Computed values

With PBEsol+D3(BJ), we obtain for Al5InN6 in P31m (-3% biaxial strain in the (0001) plane) a ΔE vs. the undeformed cell of 28.04 meV per atom and an average in-plane stress (tensile positive) of -14.11 GPa.